First-principles data

- β-Si3N4(0001) surface with 6.0 NH2 and 6.0 NH groups per nm², Al atom (in C2H7AlN; bonded to N and C, and to 3 N of the surface) of the adsorbed product of the step N-AlEt2* + NH3 → N-AlEt(NH2)* + C2H6 (earlier: AlEt3 monomer binds at N-H and loses Et as C2H6), adsorbate coverage of 0.67 per nm²: r²SCAN+rVV10 (remark: the product may have lower forms) interatomic distance between bonded Al and N atoms 1.87 angstrom, interatomic distance between bonded Al and C atoms 2.01 angstrom, minimum adsorbate–substrate bond length d(Al–N) 1.88 angstrom, d_max(Al–N) to the surface 2.23 angstrom, height above the topmost non-hydrogen atom of the adsorbate-free surface 0.2 angstrom
- Ru(0001)-p(2×2)-O (θ = 1/4, hcp sites), Al atom (in C3H9AlN; bonded to N, and to O and 2 Ru of the surface) of reacted AlH3(NMe3) (split into C3H11AlN (on O and Ru) and H (on Ru)), adsorbate coverage of 0.99 per nm²: r²SCAN+rVV10 (remark: other products may be lower) interatomic distance between bonded Al and N atoms 1.98 angstrom, interatomic distance of the Al-O bond (adsorbate to substrate) 1.72 angstrom, minimum adsorbate–substrate bond length d(Al–Ru) 2.50 angstrom, d_max(Al–Ru) to the surface 2.53 angstrom, height above the topmost non-hydrogen atom of the adsorbate-free surface 0.8 angstrom